Simulation summary

| formula | symmetry | functional | remark | formation energy from the elements [eV/atom] | measured |
|---|---|---|---|---|---|
| BaGe2P2 | R-3m | r2SCAN+rVV10 | doubtful: it includes the strain energy of another functional's geometry | -0.43 | - |
| LaPd<sub>4</sub>Zn | No. 216 | RPA@r2SCAN | - | -0.64 | - |
| CaInBr6 | Fm-3m | WC | doubtful: it includes the strain energy of another functional's geometry | -1.09 | - |
| ordered In<sub>0.875</sub>Al<sub>0.125</sub>P | No. 25 | HSE06 | doubtful: it includes the strain energy of another functional's geometry | 0.10 | - |
| MnFePdNi<sub>5</sub> | No. 38 | r²SCAN | - | -0.17 | - |
| Hf<sub>2</sub>ZrVO<sub>8</sub> | No. 111 | WC | doubtful: it includes the strain energy of another functional's geometry | -3.44 | - |
| HfNb5VN7 | I4mm | r²SCAN | - | -1.32 | - |
| SnZrS<sub>2</sub>Se<sub>2</sub> | No. 12 | BEEF-vdW | - | -0.85 | - |
| Mg2Pb3GeSn2S8 | C2/m | HSE06 | - | -0.61 | - |
| C11b NbSi2 | I4/mmm | LDA | - | -0.53 | NbSi2 (P6222): formation enthalpy = -32.1 kcal/mol (298 K) |
| CrNi<sub>3</sub> | No. 139 | PBEsol | - | -0.02 | - |
| In<sub>4</sub>NP<sub>2</sub>As | No. 25 | r2SCAN+D4 | doubtful: it includes the strain energy of another functional's geometry | -0.23 | - |
| YNaSn2S4 | P2/m | HSE06 | doubtful: it includes the strain energy of another functional's geometry | -1.11 | - |
| NbWNi<sub>2</sub>Rh<sub>2</sub> | No. 44 | RPA@r2SCAN | - | -0.05 | - |
| NbRuCoPt | No. 47 | PBEsol | - | -0.39 | - |
| MgIrAgIn | No. 215 | MS-PBEl | doubtful: it includes the strain energy of another functional's geometry | -0.19 | - |
| ordered W<sub>2.5</sub>Mo<sub>0.5</sub>Ni | No. 115 | OFR2 | doubtful: it includes the strain energy of another functional's geometry | 0.13 | - |
| Mg<sub>2</sub>CdO<sub>3</sub> | No. 10 | LDA | - | -2.37 | - |
| HfTiPtS<sub>6</sub> | No. 156 | r2SCAN+D3(BJ) | - | -1.31 | - |
| FeCo<sub>5</sub>Cd<sub>2</sub> | No. 139 | BEEF-vdW | - | 0.17 | - |
| Ba<sub>2</sub>BiSbO<sub>6</sub> | No. 148 | HSE06 | - | -2.10 | - |
| Lu<sub>2</sub>PBi | No. 129 | r2SCAN+SOC | - | -0.97 | - |
| CdZn4S3Te2 | Imm2 | PET-OMAD-S (machine-learned potential) | - | -0.58 | - |
| Nb<sub>7</sub>Si | No. 139 | PBEsol | - | -0.10 | - |
| Ti<sub>4</sub>FeNi<sub>3</sub> | No. 123 | r²SCAN | - | -0.31 | - |
| Zr<sub>3</sub>PbO | No. 63 | OFR2 | - | -1.22 | - |
| ordered AlAs<sub>0.875</sub>Sb<sub>0.125</sub> | No. 146 | LDA | - | -0.29 | - |
| Yb<sub>6</sub>TaO<sub>12</sub> | No. 148 | MACE-MPA-0 (machine-learned potential) | doubtful: this method may have relaxed the cell to another structure than the given one | -2.74 | - |
| HfTiS3Se | Pm | HSE06+D3(BJ) | - | -1.61 | - |
| LuPt<sub>2</sub>Al | No. 225 | HSE06 | - | -1.18 | - |
| BeZnPb2As4 | Ama2 | PET-MAD-S 1.6 (machine-learned potential) | - | -0.10 | - |
| Sn3Si6C | Imm2 | HSE06 | doubtful: it includes the strain energy of another functional's geometry | 0.39 | - |